DFT results

Zr2Co2FeNi [C2/m, No. 12]
functional: DFT-r2SCAN
net spin moment: 0.6 μB per atom

Li2ClBr [I-42d]
functional: HSE06+BSE
ground-state direct-exciton binding energy: 0.870 eV
optical gap (lowest bright exciton): 5.641 eV
refractive index at 589 nm including excitonic effects: 1.778

CaTi2O4 [Cmcm]
functional: SOGGA11
E_f: -2.5 eV/atom

Li3YSc2S3Te3 [P31m, No. 157], +1.6% (10-10) biaxial strain
functional: PET-OMAD-S (machine-learned potential)
remark: without LO-TO splitting
highest phonon wavenumber at q = 0 (without LO–TO splitting): 358 cm^-1

hcp Sr
functional: PET-OMAD-S (machine-learned potential)
single-crystal elastic constant C44: 5.99 GPa
VRH Poisson's ratio: 0.276
longitudinal wave velocity of the polycrystalline aggregate: 2.675 km/s
polycrystalline transverse sound velocity: 1.489 km/s
Debye temperature Θ_D from the average sound velocity: 132.2 K
measured: Sr (Fm-3m): transverse speed of sound = 1.45 km/s, Debye temperature = 148 K (calorimetric, low temperature); Sr (fcc, Fm-3m): Poisson's ratio = 0.28 (polycrystal), longitudinal speed of sound = 2760 m/s (298 K)

GaAl3N4 [P-4m2, No. 115]
functional: DFT-r2SCAN
remark: doubtful: the pseudopotential, basis or grid may have caused an error
lowest optical phonon frequency at Γ (imaginary shown as negative): 201.3 cm^-1

InWN3 [P21/m]
functional: DFT-r2SCAN
remark: doubtful: the cell may not be fully relaxed
electron effective mass m*: 0.86 m₀

InGa7Se6S2 [P3m1], at 0.5 GPa
functional: rVV10
remark: without LO-TO splitting
highest phonon wavenumber at q = 0 (without LO–TO splitting): 306 cm^-1

BaSrNb2O6 [Fm-3m], at 7.5 GPa
functional: SOGGA
remark: without LO-TO splitting
highest phonon wavenumber at q = 0 (without LO–TO splitting): 800 cm^-1

La2HfZrGe2 [Immm, No. 71]
functional: PET-OMat-S (machine-learned potential)
lowest optical phonon frequency at Γ (imaginary shown as negative): 73.44 cm^-1

Zr4PdAu [P4/mmm]
functional: DFT-HSE06
DOS near E_F (about ±0.2 eV): 0.457 states/eV per atom

Ta4GeSi7 [Pmm2, No. 25]
functional: SevenNet-l3i5 (machine-learned potential)
E_f: -0.4 eV/atom